Computed values

formula, system, theory, remark, enthalpy of mixing from the two-dimensional end members CdGeBr6 and CdGeCl6 of the same structure type [meV/atom]
Br4 Cd1 Cl2 Ge1, free-standing 2D crystal, r²SCAN, doubtful: it includes the strain energy of another functional's geometry, 2.369